## HfNb$_2$Rh$_6$Zn$_3$ (Immm)
PBEsol results
calculated electronic band gap: 0.00 eV

## ordered Ba$_{0.25}$Sr$_{0.75}$S$_{0.25}$Se$_{0.75}$ (Pmmm)
rMS-RPBEl results
remark: doubtful
electron effective mass m*: 0.43 mₑ

## ordered CuGa$_{0.5}$Al$_{0.5}$O$_2$ (P$\bar{3}$m1), under 8 GPa pressure
PBEsol results
atomic volume: 10.0 Å3/atom

## La$_2$CuSiAl$_6$ (P4mm)
WC results
ΔH$_f$: -0.44 eV/atom

## Zr$_2$InN MAX phase
r2SCAN results
density: 7.395 g/cm3
mean NN distance: 2.486 Å
a-axis length: 3.292 Å
unit-cell edge length c: 14.90 Å
⟨d⟩ from the Zr site to its 3 NNs: 2.275 Å
expt.: density 7.53 g/cm³ (hexagonal, X-ray density), a = 3.27, c = 14.83 Å (MAX phase)

## Ir$_3$Pb$_2$Al (P4/mmm), with the lattice vectors of Ir$_3$Ga$_2$Al
r2SCAN+SOC results
density of states within about 0.2 eV of the Fermi energy: 0.729 states/eV per atom

## RbK4AuP2 (R-3m)
PBEsol results
ΔH$_f$: -0.36 eV/atom

## RbCsAg$_3$AuSb$_2$ (Cm)
r2SCAN results
wavenumber of the lowest-lying optical phonon at the Brillouin zone centre (negative if imaginary): 24.70 cm-1

## Sc$_5$GaN$_6$ (Cm)
PBEsol results
atomic volume: 13.7 Å3/atom

## In6P5As (Pmm2)
GFN1-xTB (tight binding) results
G$_{Hill}$: 22.20 GPa
isotropic Young's modulus in the Voigt–Reuss–Hill (VRH) scheme: 59.79 GPa
Poisson's ratio (Hill): 0.347
empirically predicted hardness H$_V$: 3.352 GPa
v$_L$ (polycrystal): 4.468 km/s
transverse sound velocity v$_t$ of the polycrystalline aggregate: 2.164 km/s

## SrAsPN$_4$ (Cc)
PET-MAD-S 1.6 (machine-learned potential) results
atomic volume: 13.3 Å3/atom

## Ag$_5$Sn$_2$ (P4/mmm)
PBEsol results
wavenumber of the lowest-lying optical phonon at the Brillouin zone centre (negative if imaginary): 67.01 cm-1

## SnMgTe$_2$ (P3m1)
LDA results
remark: without LO-TO splitting
highest-frequency Γ mode without LO–TO splitting: 277 cm-1

## CoCu$_8$ (I4/mmm)
MACE-MPA-0 (machine-learned potential) results
G$_{Hill}$: 50.75 GPa
isotropic Young's modulus in the Voigt–Reuss–Hill (VRH) scheme: 135.2 GPa
c$_{11}$: 221.3 GPa
c$_{12}$: 60.77 GPa
c$_{13}$: 119.6 GPa
c$_{33}$: 164.2 GPa

## Ra$_2$SO (Imm2)
LDA results
remark: doubtful: it includes the strain energy of another functional's geometry
RaO–RaS mixing energy (P63/mmc endmembers as reference): 102.8 meV/atom

## CoNi5 (Cmmm), on the lattice of CoCu5
r2SCAN results
remark: without LO-TO splitting
highest-frequency Γ mode without LO–TO splitting: 242 cm-1